DFT results

## Cu2CaSnSe4 (I-42m)
DFT-PBEsol results
formation enthalpy: -0.61 eV atom⁻¹

## monoclinic CN2Ta2W (Pm)
DFT (LDA) results
remark: doubtful: it includes the strain energy of another functional's geometry
formation enthalpy: -0.89 eV atom⁻¹

## Ge11Si (Cm)
DFT-PBEsol results
formation enthalpy: 0.01 eV atom⁻¹

## CSnTi2 MAX phase (P6_3/mmc)
PET-OMat-S (machine-learned potential) results
formation enthalpy: -0.76 eV atom⁻¹

## CaZnAsI (P3m1)
r2SCAN+D3(BJ) results
remark: doubtful: it includes the strain energy of another functional's geometry
formation enthalpy: -0.88 eV atom⁻¹

## orthorhombic TaTi3W4 (Cmmm)
PET-MAD-S 1.6 (machine-learned potential) results
formation enthalpy: -0.03 eV atom⁻¹

## cubic AgCu2In (F-43m)
DFT (LDA) results
formation enthalpy: 0.07 eV atom⁻¹

## ScGaN2 (R-3m)
DFT-PBE results
formation enthalpy: -0.92 eV atom⁻¹